Within r²SCAN+U, Ba2 Cr2 O8 Sr1 (space group P1) is found to have a C44 of 37.4 GPa, a C55 of 38.1 GPa, a C66 of 25.6 GPa, a C14 of -8.6 GPa, a C15 of -2.9 GPa and a C16 of -0.6 GPa.

Within DFT (r2SCAN), MAX-phase Zr₂InN is found to have a C11 of 256 GPa, a C12 of 72.7 GPa, a C13 of 97.9 GPa, a C33 of 236 GPa and a C44 of 91.2 GPa.

Fe14 Ga1 Si1 (space group P4/mmm) was studied in DFT (r2SCAN) (remark: elastically unstable), where its C11 equals 354 GPa, its C12 equals 36.9 GPa, its C13 equals 114 GPa, its C33 equals 267 GPa, its C44 equals 70.0 GPa and its C66 equals -16.4 GPa.

Within DFT (r2SCAN), Ag2 K1 P1 S4 (space group I4̄2m) is found to have a C11 of 71.1 GPa, a C12 of 47.9 GPa, a C13 of 34.0 GPa, a C33 of 38.7 GPa, a C44 of 16.4 GPa and a C66 of 25.7 GPa.

Within DFT (r2SCAN), ordered Sn₀.₅Ge₀.₅O₂ (space group Cmmm) is found to have a C44 of 84.6 GPa, a C55 of 163 GPa and a C66 of 54.1 GPa.

Within r²SCAN+U, Co1 Mn2 O24 P6 Ti3 (space group P1) is found to have a C24 of -0.3 GPa, a C25 of 1.7 GPa, a C26 of -9.3 GPa, a C34 of -5.2 GPa, a C35 of -7.8 GPa and a C36 of -1.5 GPa.

Within DFT (r2SCAN), CuZnO(AsO4) (space group Pnnm) is found to have a C11 of 105 GPa, a C12 of 46.0 GPa, a C13 of 53.3 GPa, a C22 of 101 GPa, a C23 of 52.6 GPa and a C33 of 185 GPa.

Within DFT (r2SCAN), Au1 Ca2 Cu2 (space group C2/m) is found to have a C11 of 85.8 GPa, a C12 of 45.1 GPa, a C13 of 41.0 GPa, a C22 of 85.2 GPa, a C23 of 42.4 GPa and a C33 of 74.1 GPa.

Ca2Ru2Ga (space group Immm) was studied in DFT (r2SCAN), where its C11 equals 167 GPa, its C12 equals 99.5 GPa, its C13 equals 33.6 GPa, its C22 equals 200 GPa, its C23 equals 52.3 GPa and its C33 equals 111 GPa.

SrMg3Ge2 (space group C2/m) was studied in DFT (r2SCAN), where its C44 equals 39.9 GPa, its C55 equals 34.7 GPa, its C66 equals 31.4 GPa, its C15 equals 2.8 GPa, its C25 equals -5.0 GPa and its C35 equals 0.5 GPa.

YFeRuSi2 (space group I-4m2) was studied in DFT (r2SCAN), where its C11 equals 231 GPa, its C12 equals 111 GPa, its C13 equals 110 GPa, its C33 equals 208 GPa, its C44 equals 88.7 GPa and its C66 equals 84.3 GPa.

Within DFT (r2SCAN), PbC₄NH₅S₂ (space group P1̄) is found to have a C24 of -1.3 GPa, a C25 of -1.2 GPa, a C26 of 0.8 GPa, a C34 of 14.6 GPa, a C35 of 9.6 GPa and a C36 of 7.7 GPa.

Within DFT (r2SCAN), Fe2MnSi (space group Fm-3m) is found to have a C11 of 339 GPa, a C12 of 164 GPa and a C44 of 188 GPa.

Within DFT (r2SCAN), CsLi(NH2)2 (space group P6222) is found to have a C11 of 29.3 GPa, a C12 of 13.6 GPa, a C13 of 12.7 GPa, a C33 of 53.0 GPa and a C44 of 8.6 GPa.

Ni5 Sc1 (space group F4̄3m) was studied in DFT (r2SCAN), where its C11 equals 276 GPa, its C12 equals 124 GPa and its C44 equals 95.0 GPa.

Within DFT (r2SCAN), Au2 Sr3 (space group R3̄) is found to have a C15 of 0.2 GPa.